Computed values

[BEEF-vdW] CuAgW, slab cut parallel to the (100) plane, roughly 11 Å in thickness, outermost Ag sites occupied by Ru: work function = 4.8 eV
[r2SCAN] ZnMgSr₂, slab cut parallel to the (110) plane, film thickness ~14 Å, plane indexed on the ordered lattice, Cd replacing the outermost Zn atoms: work function = 2.8 eV
[N12] MgAu2AgAl2 (space group P-3m1), (10-10) surface, 7.8 Å film: work function = 4.2 eV
[HSE06] tetragonal Nb₃Si₂ (1 0 0) surface (space group P4/mbm, No. 127), film thickness 16.8 Å: work function = 4.3 eV
[LDA] tetragonal Bi₂PdRuHf₂ (0 1 0) surface (space group I4̄2d, No. 122), film thickness 9.0 Å: work function = 4.2 eV
[HSE06] orthorhombic W₂VGeSi₅ (0 1 0) surface (space group Fmm2, No. 42), film thickness 20.4 Å: work function = 4.3 eV
[r2SCAN] tetragonal FeHfGe (1 0 0) surface (space group I4/mmm, No. 139), film thickness 3.7 Å (remark: doubtful): work function = 4.3 eV
[r2SCAN+D3(BJ)-ATM+SOC] half-Heusler GaLiSi (1 1 0) surface, film thickness 4.1 Å: work function = 3.4 eV
[r2SCAN] VIr8, (110) film, about 11 Å thick ({100} on the underlying cubic axes), with Cu for the outermost Ir: work function = 4.2 eV
[r2SCAN] orthorhombic CuHf₃C (1 1 0) surface (space group Cmcm, No. 63), film thickness 12.6 Å: work function = 3.2 eV
[HISS] Co₄FeGe, slab cut parallel to the (100) plane, film thickness ~15 Å, plane indexed on the ordered lattice, Ni replacing the outermost Co atoms (remark: doubtful: the cells may be in different spin or electronic states, so their differences needn't come from the stated change): work function = 4.2 eV
[PBEsol] tetragonal AuPd₄Ca₅ (1 0 1) surface (space group P4/mmm, No. 123), film thickness 13.7 Å: work function = 3.4 eV
[optB88-vdW] tetragonal Pd₂SrSb₂ (1 0 0) surface (space group P4/nmm, No. 129), film thickness 6.9 Å: work function = 4.0 eV
[optB88-vdW] ZnIrScY, slab cut parallel to the (110) plane, ~10 Å thick: work function = 2.8 eV
[PBEsol] tetragonal Pt₅Cr (1 1 0) surface (space group P4/mmm, No. 123), film thickness 5.7 Å (remark: doubtful): work function = 5.5 eV
[r2SCAN] tetragonal IrMn₂Hf₃ (1 1 0) surface (space group P4/mmm, No. 123), film thickness 8.9 Å: work function = 4.3 eV
[r2SCAN] Co2ZnSi (space group Fm-3m), (110) surface, 7.9 Å film: work function = 5.0 eV
[r2SCAN] BaNi2Ga2 (space group I4/mmm), (100) surface, 4.2 Å film: work function = 2.5 eV
[PBEsol] Cr2InCl6 (space group P-31m), (10-11) surface, 12.7 Å film: work function = 4.7 eV
[PBEsol] hexagonal Al₃Zn₂NiY₃ (101̄0) surface (space group P6̄2m, No. 189), film thickness 18.0 Å: work function = 3.1 eV
[HSE06] rhombohedral Sc₂PBi (112̄0) surface (space group R3m, No. 160), film thickness 5.6 Å (remark: doubtful: the run may have ended in a false, metastable or unconverged electronic or spin state): work function = 4.0 eV
[HSE06] 9R lithium (0001) surface, film thickness 22.3 Å: work function = 3.1 eV; vs experimental value: Li (Im-3m): work function 2.93 eV (polycrystal, field emission)
[r2SCAN] LaCoIrGe2 (space group I-4m2), (100) surface, 8.2 Å film: work function = 4.0 eV
[HSE06] monoclinic YLa₂Mg (1 0 0) surface (space group C2/m, No. 12), film thickness 5.2 Å: work function = 2.9 eV